| Crystal | Symmetry | System | Method | Remark | Result |
|---|---|---|---|---|---|
| clean (0001) surface of ruthenium | - | (1-ethyl-1,4-cyclohexadiene)(ethylbenzene)ruthenium adsorbed on a full inhibitor layer of butanethiol (bound by BuSH → C4H9S* + ½ H2; 5.7 per nm²), lateral cell area: 1.57 nm² | transition-state theory on optB88-vdW//r2SCAN+rVV10 | not checked against measurements; with estimated vibrations | decadic logarithm of the molecular desorption rate constant in s⁻¹ at 150 °C 11.4; decadic logarithm of the molecular desorption rate constant in s⁻¹ at 250 °C 12.9 |
| polar orthorhombic (Pca21) Hf0.5Zr0.5O2 with Gd on 12.5% of the cation sites and Ta on 12.5% of the cation sites | - | σ = 0, Hf12Zr12Gd4Ta4O64 SQS (one configuration), homogeneous P reversal through P4_2/nmc | DFT-r2SCAN | the same calculation in r2SCAN+rVV10 missed its lab check; real films switch at far lower fields | intrinsic switching field from the maximum slope of the energy path, forward 7.7 MV/cm; ideal coercive field from the steepest point of the switching energy profile, backward 9.7 MV/cm |
| D019 MoRh3 | #194 | at the r2SCAN equilibrium geometry | r2SCAN + spin-orbit coupling | - | G/A (ballistic) across (0001) 0.844 ×10¹⁵ S/m²; G/A (ballistic) across (10-10) 0.741 ×10¹⁵ S/m²; G/A (ballistic) across (11-20) 0.745 ×10¹⁵ S/m²; G/A (ballistic) across (10-11) 0.868 ×10¹⁵ S/m² |
| the reaction CH3OH* → CH2OH* + H* on Rh(111) precovered with 6.0 Cl per nm² | - | 1.01 nm² cell | harmonic transition-state theory on r2SCAN+rVV10//rev-vdW-DF2 | the same calculation in rev-vdW-DF2 missed its lab check on clean surfaces' barriers; the slab's lower magnetic state isn't used | log10 of the forward rate constant in s⁻¹ at 200 °C 5.1; log10 of the forward rate constant in s⁻¹ at 300 °C 6.3; log10 of the forward rate constant in s⁻¹ at 400 °C 7.2; log10 of the reverse rate coefficient in s⁻¹ per surface site at 300 °C, for unit coverages of the reacting species 7.5 |
| amorphous In-Ga-Zn oxide (In:Ga:Zn = 2:1:3) | - | O atom (neighbours In at 2.00 Å (which has 6 O), In at 2.10 Å (6 O), In at 2.10 Å (5 O); 3.4 Å from the defect) at an O vacancy (charge 0; the missing O was bonded to 2 In and 2 Zn; nearest metals Zn at 1.6 Å, In at 1.7 Å, In at 2.4 Å, Zn at 2.4 Å and Zn at 3.7 Å) | HSE06 ΔSCF on r2SCAN geometries | not checked against measurements; a learned potential made the glass | O 1s core-level shift (CLS) from the mean O binding energy in the pristine film -0.58 eV |
| the aqueous cleavage of the Si-O bond of Si(OH)3-OAl(OH)3⁻ (a cluster model of a silicate of Al) by water (helped by H3PO4) | - | 3 further explicit waters, etchant at 1 mol/L, associative path | ωB97M-V/C-PCM//B3LYP-D4 | this method missed its lab check; the change with temperature is unreliable; the metal has fewer neighbors than in many solids, so may react far more easily than its film; the metal may hold too few waters; forms with a further bridge, which can be much lower, were left out | log10 of the per-bond transition state theory rate in s⁻¹ at 80 °C in 1 M etchant 1.0; log10 of the per-bond transition state theory rate in s⁻¹ at 160 °C in 1 M etchant 1.0 |
| alpha-GeSe | Pnma | Ru on Ge's site | r2SCAN+rVV10 with HSE06 band edges | a further charge may be stable | most positive thermodynamically stable charge state 0.00 e; q_min (lowest stable charge state) -2 e |
| the first transition state in the aqueous cleavage of the Si-O bond of Si(CH2NH2)(OH)2-OSiH3 (a cluster model of a low-k film or a silane's monolayer) by OH⁻ | - | 3 further explicit waters, etchant at 1 mol/L, associative path; at this point: Si-O forms and H transfer | B3LYP-D4/C-PCM | - | Si-O bond distance (bond to the leaving group) 1.690 angstrom; modulus of the imaginary frequency ωi 185 cm⁻¹; d(Si–O) of the forming bond 2.362 angstrom; attack angle relative to the bond to the leaving group 173 ° |
| (44-5)/(-2-27)[1-10] Σ3 asymmetric tilt GB in CsCl-structured IrAl | - | - | DFT-PBEsol | not checked against measurements | σGB (grain boundary energy) 0.817 J m⁻² |
| thermal atomic layer deposition of RhSi from cyclopentadienylbis(ethylene)rhodium(I) and then SiH2I2 on the silicon-terminated RhSi(011) surface (MnP structure, b < a < c) | - | doses: 10 Pa for 2 s then 100 Pa for 10 s, with 5 s purges | a mean-field microkinetic model on rev-vdW-DF2 (worse than guessing on published processes) | this model missed its lab check; the model has no sink for the precursor's carbon, so any that stays limits growth; some by-products' volatility is assumed; by-products leave only because the model's crowding weakens their binding; self-limited growth, with solid C favoured | net Rh loading per cycle at T = 300 °C 1.5 atoms/nm²; net Si loading per cycle at T = 300 °C 1.9 atoms/nm²; net Rh loading per cycle at T = 400 °C 3.8 atoms/nm²; net Si loading per cycle at T = 400 °C 5.0 atoms/nm² |
| reactant complex of the gas-phase ligand exchange Rh(acac)3 + BH3 → RhH(acac)2 + BH2OC(CH3)(CHC(CH3)(O)) | - | singlet; acac: acetylacetonate | PW6B95-D3(BJ)//ωB97X-D3(BJ) | not checked against measurements | relative enthalpy at 298 K (vs. separated reactants) -69.8 kJ/mol |
| S segregant at the Ti-terminated Cu(111)/TiN(111) coincidence interface | - | 1 solute per 0.66 nm², 4:3 surface unit cell match, twist angle 30°, TiN strain -2.4% and -2.4% | DFT-r2SCAN | not checked against measurements; an idealized interface, with no sites tried inside the TiN | segregation energy at the most stable site, relative to a substitutional site in bulk Cu (negative = favorable segregation) -1.16 eV |
| reaction Ni(EtCp)* → Ni(cyclo[C(CHCH3)CHCHCHCH])* + H* on Ni-terminated δ-Ni2Si(100) (axes b < a < c) | - | - | optB88-vdW//rev-vdW-DF2 | the same calculation in rev-vdW-DF2 missed its lab check; the barrier may be too low, as DFT didn't follow the whole path | energy barrier for the surface reaction from the adsorbed initial state 0.27 eV |
| Cl⁻ formation from gaseous CoCl(CO) by electron-induced ion-pair dissociation, leaving Co(CO)⁺ | - | - | ωB97M-V//ωB97X-D3(BJ) | not checked against measurements | thermochemical onset at 0 K 7.75 eV |
| W single atom + V_Se(top) in free-standing 1H-WSe2 monolayer | - | - | rev-vdW-DF2 on r2SCAN+rVV10 geometries | the same calculation in r2SCAN+rVV10 missed its lab check | adsorption energy at the most stable site, relative to the isolated atom (positive = bound) 5.20 eV; relative energy of the permeation transition state (reference: isolated atom) -1.30 eV; energy at the global minimum site vs. adatom on the pristine sheet -3.88 eV; transition-state energy for passing through the sheet, relative to an adatom on the pristine sheet 0.02 eV |
| bixbyite In2O3 | Ia-3 | Co migration by the interstitial mechanism, path: the lowest for long-range travel, charge +2 | DFT-r2SCAN | a rival form or path lies close; the supercell may bias an open shell's anisotropy; not checked against measurements | lowest slope of migration energy vs. tensile biaxial strain in the (001) plane among hop orientations -103 meV/%; strain derivative of the migration barrier for biaxial strain in the (001) plane (tensile positive), maximum over orientations -20 meV/%; minimum strain derivative of the migration barrier over orientations, uniaxial stress along [110] (tensile strain positive) -76 meV/%; upper limit over orientations of the slope of hopping barrier versus tensile strain, uniaxial loading along [110] 46 meV/% |
| Ir | Fm-3m | Fe on Ir's site at the coherent twin boundary on (111) | RPBE on r2SCAN geometries | not checked against measurements | E_seg at the site nearest the fault plane, negative for binding -0.128 eV |
| reaction Ru(acac)(CO)2* → Ru(CO)2* + acac* on Ru/Si-terminated CsCl-type RuSi(110) | - | acac: acetylacetonate | optB88-vdW//rev-vdW-DF2 | the same calculation in rev-vdW-DF2 missed its lab check; the saddle is mainly another motion than the bond's breaking | energy barrier for the surface reaction from the adsorbed initial state 1.43 eV |
| bond-breaking step MoO2I* → MoOI* + O* on oxygen-precovered molybdenum (110), 6.2 O nm⁻² | - | simulation cell of 1.12 nm² in the surface plane | rev-vdW-DF2 | the layer rearranges into a higher form than its reference, and a lower one may exist | breaking Mo-O bond distance at the TS 2.90 angstrom; abs(ν_imag) at the TS, rigid slab 28 cm⁻¹; net Bader charge of the adsorbate at the transition state -1.66 e; zero-point energy correction to the forward activation energy -0.01 eV |
| amorphous hydrogenated silicon carbide (a-SiC:H) containing 42 at.% hydrogen (Si40C44H60 model) | - | reaction Si-CH3 + HCl → Si-Cl + CH4 of one molecule with one Si-CH3 bond, lowest obtained in a survey of bonds of the same type | PBE0-D3(BJ) on r2SCAN+rVV10 geometries | the same calculation in r2SCAN+rVV10 missed its lab check on reaction energies; the glass is a bond-switching model | ΔE_rxn (vs. free molecule + empty glass, by-product removed to the gas phase, negative = favourable) -1.32 eV |
| non-defect O atom near the interface of a-In2O3 with an a-HfO2 overlayer | - | 3.2 Å into the amorphous HfO2 from interface 1, total charge +1, reaction: O-H → H on another O, sought towards the channel's middle | HISS + transition-state theory with a kT/h prefactor | one path at one site in one model; not checked against measurements | common logarithm of the forward rate coefficient in s⁻¹, with zero-point correction, at 125 °C 8.0; common logarithm of the forward rate coefficient in s⁻¹, with zero-point correction, at 400 °C 10.3; log10 of the backward rate constant in s⁻¹, including ZPE correction, at 125 °C 2.6; log10 of the backward rate constant in s⁻¹, including ZPE correction, at 400 °C 7.1 |
| gas-phase reaction Hf(NEt2)(OMe)3 → Hf(OMe)3 + NEt2 | - | - | r2SCAN-D4//PBE0-D3(BJ) | not checked against measurements | bond strength as the dissociation enthalpy at T = 298 K 344.1 kJ/mol |
| unimolecular decomposition of CH3I(g) to CH2I(g) and H(g) | - | - | CCSD(T)//ωB97X-D3(BJ) | not checked against measurements | BDE(0 K) 4.27 eV |
| [Ni(C6H6NO6)(H2O)2]⁻ in aqueous solution | - | octahedral, triplet, ligand bound by 1 amine N and 3 carboxyl O; ligand, in any protonation state: nitrilotriacetate | B3LYP-D4/C-PCM with 12 explicit outer waters | - | mean coordination bond length ⟨Ni–O(carboxyl)⟩ 2.069 angstrom; average distance from nickel to the coordinated amino nitrogen 2.116 angstrom; mean Ni–O(aqua) distance 2.096 angstrom; count of donated hydrogen bonds to outer-sphere water 4; H-bond count with outer waters (solute as acceptor) 9 |